Hf [P63/mmc], interstitial Ni
functional: optB86b-vdW on r2SCAN geometries
remark: not checked against measurements
heat of solution of Ni from bulk nickel: 1.18 eV

wurtzite ZnO [P6₃mc, #186], complex of a missing Zn atom and Ag replacing Zn, total magnetic moment 1 μB for q = -2 and 0 μB for q = -3
functional: DD-r2SCAN
remark: the pair isn't bound at some charges; such values missed their lab check
relaxation energy in charge state -2, from the equilibrium geometry of charge state -3: 1.12 eV
Huang-Rhys parameter for charge state -2, from the relaxed geometry of charge state -3: 50
effective phonon energy at charge -2, -2/-3 configuration coordinate: 19 meV
relaxation energy in charge state -3, from the equilibrium geometry of charge state -2: 0.99 eV
Huang-Rhys parameter for charge state -3, from the relaxed geometry of charge state -2: 34
effective phonon energy at charge -3, -2/-3 configuration coordinate: 25 meV

a shorted capacitor of wurtzite Al0.67Sc0.33N (0001) between Pt(111) electrodes, 8 cation planes thick, ordered alloy with zigzag chains of the rarer cation, fcc Pt strained to fit the film, abrupt single-domain model, with Ga in place of all the outermost cations at its top interface, polarized away from the top interface
functional: PBEsol with a finer k-mesh on r2SCAN+rVV10 geometries
remark: the same calculation in HSE06 missed its lab check
Φn (P pointing away from the interface): 1.32 eV
electron SBH at the interface on the head side of the polarization vector: 1.86 eV
hole barrier height for polarization directed away from the interface: 1.55 eV
hole barrier height for polarization directed toward the interface: 1.00 eV

added nitrogen atom in amorphous W₄N, single supercell, most stable site, W neighbour distances 2.03, 2.06, 2.13, 2.14, 2.16 Å
functional: r2SCAN
remark: a learned potential made the glass
N Bader charge: -1.54 e
partial atomic volume Ω_N (rough estimate): 5.0 Å^3
maximum host-atom displacement d_max (found for nitrogen): 0.78 angstrom

4H-SiC [P63mc], As on Si's site next to Sc on Si's site, 4H polytype, charge +1, spin 1/2, on the hexagonal site of Si and the quasi-cubic site of Si, about Cs symmetry, nucleus: Sc with 5 C at 2.09 to 2.89 Å, part of the defect, 2.16 Å from the atom with the most spin
functional: HSE06
Voronoi atomic spin population ρ: 0.100 electrons
local s-channel spin population (PAW-sphere projection): 0.006 electrons
Np↑ − Np↓ in the atom's PAW sphere: 0.031 electrons
d-orbital spin population in the atom's PAW sphere: 0.095 electrons

amorphous In-Ga-Zn-O (In:Ga:Zn = 2:1:3), O atom (bonded to 1 In and 2 Ga; 3.04 Å from the defect) at interstitial H (charge -1; as a hydroxyl; nearest metals Zn at 2.3 Å, In at 2.5 Å, Zn at 2.6 Å, In at 2.8 Å and In at 2.8 Å)
functional: r2SCAN
remark: not checked against measurements; a learned potential made the glass; it may ionize in a larger cell; metals trap two of the electrons, and in HSE06 such forms are almost never as stable as charge +1; without the cell's charged background, about 0.2 eV higher per unit of positive charge; with the core hole its sign may differ
initial-state O 1s core-level binding energy shift relative to the O average in the defect-free film: 0.02 eV
initial-state O 1s core-level shift (CLS) from the same atom's binding energy in the pristine structure: -0.01 eV

one Co atom filling a monovacancy 3.0 Å beneath the Ru(10-10) surface
functional: BEEF-vdW on rescaled rev-vdW-DF2 geometries
remark: the same calculation in rev-vdW-DF2 missed its lab check on pure metals; its moment differs between functionals, so its structure may too; a lower magnetic state may have been missed
formation energy of substitutional Co with respect to elemental solid Ru and ferromagnetic bulk Co: 0.44 eV

pristine iridium (111) substrate, Ti atom (bonded to 4 O) of intact adsorbed Ti(OiPr)4, θ = 0.63 nm⁻²
functional: r2SCAN on r2SCAN+rVV10 geometries
Bader atomic charge q(Ti) in the electronic ground state: 2.17 e
Bader charge on Ti in the core-hole state, including the charge of the hole: 1.83 e
core-hole-induced increase in the adsorbate's Bader electron count (overestimates CT): 1.08

amorphous SiO₂ surface bearing 4.1 OH per square nanometre, etch step (*O)2SiF2 + HF(g) + NH3(g) → (*O)SiF3 + *OH + NH3(g) (HF breaking the Si-O back bond, with NH3 as the proton's relay; once the site has reacted with 1 HF), starting geometry around one Si atom: Si-F bonds of 1.57 and 1.57 Å, Si-O bonds of 1.61 and 1.61 Å, in a cell of 1.45 nm²
functional: RPBE//r2SCAN+rVV10
remark: not checked against measurements; one patch of a glass that a learned potential made; one site of one small amorphous model; the surface is metastable, as it has a lower form
net reaction energy including product desorption, relative to the separated reactants: -0.21 eV
reaction energy ΔE = E(separated products) − E(separated reactants), best site found: -0.44 eV
ΔE_rxn (separated reactants → adsorbed products, before desorption): -0.49 eV

alpha-GaN, complex of Ca replacing Ga and Be replacing Ga, total magnetic moment 1 μB for q = -1 and 0 μB for q = -2
functional: HSE06
remark: the pair isn't bound at some charges; such barriers missed their lab check, and real ones can be far lower
classical electron capture barrier at charge -1 from the configuration coordinate diagram: 0.47 eV
Marcus electron-capture barrier, q = -1: 0.50 eV
Marcus barrier height for hole trapping at the defect with charge -2: 0.21 eV

(V_As + F) near the interface of cation-terminated In₀.₅Ga₀.₅As(001) with overlying Al₂O₃, In₀.₅Ga₀.₅As side, 4.9 Å from interface 1, i.e. the upper (001) face of In₀.₅Ga₀.₅As with cation termination meeting Al₂O₃
functional: HISS
remark: one site in one model; a metastable level in HSE06; includes a wider rearrangement of the stack; the same calculation in HSE06 missed its lab check
Et − Ev (+1/0), In₀.₅Ga₀.₅As: 0.47 eV

amorphous InZnO_x (In/Zn = 1/3), O atom (bonded to 1 In and 3 Zn at 1.92 to 2.13 Å), defect-free quenched configuration #7
functional: r2SCAN
remark: such values missed their lab check; a learned potential made the glass
nuclear quadrupole coupling constant C_Q of ¹⁷O: -1.96 MHz
EFG asymmetry parameter η: 0.78